Compound & System & Functional & Remark & Result \\
\hline
the reaction MoCl5* + Al* → MoCl4* + AlCl* on Mo(321) precovered with 5.4 Al per nm² & 1.11 nm² cell & harmonic transition-state theory on RPBE//rev-vdW-DF2 & it may split as it lands; may be too fast, as any rise to the separated fragments isn't counted & base-10 logarithm of the per-site forward rate constant in s⁻¹ at 200 °C and unit coverages 13.0; base-10 logarithm of the per-site forward rate constant in s⁻¹ at 300 °C and unit coverages 13.1; base-10 logarithm of the per-site forward rate constant in s⁻¹ at 400 °C and unit coverages 13.1 \\
*CH$_{3}$CCH → *CH$_{2}$CCH + *H over Ir(100) & - & harmonic transition-state theory on optB88-vdW//rev-vdW-DF2 & the same calculation in rev-vdW-DF2 missed its lab check on barriers & decadic logarithm of the forward rate coefficient in s⁻¹ at 200 °C 6.2; decadic logarithm of the forward rate coefficient in s⁻¹ at 300 °C 7.4; decadic logarithm of the forward rate coefficient in s⁻¹ at 400 °C 8.2; log10 of the reverse reaction rate per site in s⁻¹ at unit coverages and 300 °C 6.2; log10 γ at 300 °C, γ = reaction probability per gas-surface collision 0.0 \\
Si$_{2}$H$_{6}$(ads) → SiH$_{3}$SiH$_{2}$(ads) + H(ads) on iPr-amd-precovered (1.3 nm⁻²) Ni/Si-terminated NiSi(111) & 1.54 nm² cell, iPr-amd: N,N'-diisopropylacetamidinate & harmonic transition-state theory on rev-vdW-DF2 & this method missed its lab check on clean surfaces' barriers; an adsorbed state may be short-lived; the layer rearranges into a higher form than its reference, and a lower one may exist; the barrier may be far too high, as the top wasn't joined to the reactant; no saddle, as the path falls straight to the products & decadic logarithm of the forward rate coefficient in s⁻¹ at 200 °C 9.9; decadic logarithm of the forward rate coefficient in s⁻¹ at 300 °C 10.2; decadic logarithm of the forward rate coefficient in s⁻¹ at 400 °C 10.5 \\
reaction AlH2(hfac)* → AlH2* + hfac* on Al/Cu-terminated θ-CuAl2(101) & hfac: hexafluoroacetylacetonate & harmonic transition-state theory on rev-vdW-DF2 & this method missed its lab check on barriers; the saddle has no imaginary mode on a rigid slab; the surface itself rearranges; the barrier may be too low, as DFT didn't follow the whole path; DFT didn't follow the whole path & decadic logarithm of the forward rate coefficient in s⁻¹ at 200 °C -1.2; decadic logarithm of the forward rate coefficient in s⁻¹ at 300 °C 1.3; decadic logarithm of the forward rate coefficient in s⁻¹ at 400 °C 3.1; log10 γ at 300 °C, γ = reaction probability per gas-surface collision -0.5 \\
surface reaction AlCl3* + CuI* → AlCl3I* + Cu* on an Al/Cu-terminated η2-CuAl(001) slab in the b < c < a axis setting & - & harmonic transition-state theory on r2SCAN+rVV10//rev-vdW-DF2 & the same calculation in rev-vdW-DF2 missed its lab check on barriers; the barrier may be too low, as DFT didn't follow the whole path & base-10 logarithm of the per-site forward rate constant in s⁻¹ at 200 °C and unit coverages -6.2; base-10 logarithm of the per-site forward rate constant in s⁻¹ at 300 °C and unit coverages -3.0; base-10 logarithm of the per-site forward rate constant in s⁻¹ at 400 °C and unit coverages -0.7; log10 of the reverse reaction rate per site in s⁻¹ at unit coverages and 300 °C 5.2 \\
the reaction C2H6* → 2 CH3* on Al-terminated NiAl(100) & - & harmonic transition-state theory on rev-vdW-DF2 & this method missed its lab check on barriers & decadic logarithm of the forward rate coefficient in s⁻¹ at 200 °C -8.6; decadic logarithm of the forward rate coefficient in s⁻¹ at 300 °C -4.9; decadic logarithm of the forward rate coefficient in s⁻¹ at 400 °C -2.2; log10 of the reverse reaction rate per site in s⁻¹ at unit coverages and 300 °C -14.2; log10 γ at 300 °C, γ = reaction probability per gas-surface collision -16.9 \\
Si$_{3}$H$_{8}$(ads) → SiH$_{3}$SiH$_{2}$SiH$_{2}$(ads) + H(ads) over F-precovered (12.3 per nm²) Ru/Si-terminated RuSi(110) of the CsCl type & periodic surface cell of 0.97 square nanometres & harmonic transition-state theory on optB88-vdW//rev-vdW-DF2 & the same calculation in rev-vdW-DF2 missed its lab check on clean surfaces' barriers; the surface itself rearranges; the layer rearranges into a lower form than its reference; an adsorbed state may be short-lived; it may split as it lands; the layer has a lower arrangement that the search missed; counts from the reactant's rearranged layer; may include a further rebuilding of the surface & decadic logarithm of the forward rate coefficient in s⁻¹ at 200 °C 7.5; decadic logarithm of the forward rate coefficient in s⁻¹ at 300 °C 8.1; decadic logarithm of the forward rate coefficient in s⁻¹ at 400 °C 8.5 \\
the reaction AlCl* → Al* + Cl* on Al/Ru-terminated RuAl(110) & - & harmonic transition-state theory on rev-vdW-DF2 & this method missed its lab check on barriers & decadic logarithm of the forward rate coefficient in s⁻¹ at 200 °C 5.6; decadic logarithm of the forward rate coefficient in s⁻¹ at 300 °C 6.8; decadic logarithm of the forward rate coefficient in s⁻¹ at 400 °C 7.6; log10 of the reverse reaction rate per site in s⁻¹ at unit coverages and 300 °C 10.2; log10 γ at 300 °C, γ = reaction probability per gas-surface collision 0.0 \\
the reaction CH3C(CH2)(CH3)NH2* → CH3C(CH)(CH3)NH2* + H* on Co(0001) & - & harmonic transition-state theory on RPBE//rev-vdW-DF2 & - & decadic logarithm of the forward rate coefficient in s⁻¹ at 200 °C 8.7; decadic logarithm of the forward rate coefficient in s⁻¹ at 300 °C 9.5; decadic logarithm of the forward rate coefficient in s⁻¹ at 400 °C 10.1; log10 of the reverse reaction rate per site in s⁻¹ at unit coverages and 300 °C 7.5 \\
the reaction Hf(CH3OH)(MeCp)2N* → Hf(MeCp)2N* + CH3OH* on Hf/N-terminated HfN(100) & - & harmonic transition-state theory on RPBE//rev-vdW-DF2 & - & decadic logarithm of the forward rate coefficient in s⁻¹ at 200 °C 11.4; decadic logarithm of the forward rate coefficient in s⁻¹ at 300 °C 11.6; decadic logarithm of the forward rate coefficient in s⁻¹ at 400 °C 11.7 \\
Al(CH$_{3}$CH(CH$_{2}$)CH$_{3}$)(EtCp)(ads) → Al(EtCp)(ads) + CH$_{3}$CH(CH$_{2}$)CH$_{3}$(ads) on IrAl(110) (mixed Al/Ir termination) & - & harmonic transition-state theory on RPBE//rev-vdW-DF2 & an adsorbate's ring lies on the surface, and has nearly left its metal; a much lower path may exist & decadic logarithm of the forward rate coefficient in s⁻¹ at 200 °C -0.9; decadic logarithm of the forward rate coefficient in s⁻¹ at 300 °C 1.7; decadic logarithm of the forward rate coefficient in s⁻¹ at 400 °C 3.6 \\
Mo(CO)3(a) → Mo(CO)2(a) + CO(a) at the Si-terminated Mo5Si3(110) surface & - & harmonic transition-state theory on optB88-vdW//rev-vdW-DF2 & the same calculation in rev-vdW-DF2 missed its lab check on barriers; the saddle has no imaginary mode on a rigid slab; the barrier may be too low, as DFT didn't follow the whole path & decadic logarithm of the forward rate coefficient in s⁻¹ at 200 °C -3.7; decadic logarithm of the forward rate coefficient in s⁻¹ at 300 °C -0.7; decadic logarithm of the forward rate coefficient in s⁻¹ at 400 °C 1.4; log10 of the reverse reaction rate per site in s⁻¹ at unit coverages and 300 °C -1.5 \\